First-principles data

Zr5Ba5Ge2S19 (P21/m) / r2SCAN+rVV10 / magnetic moment per atom 0.00 μ_B/atom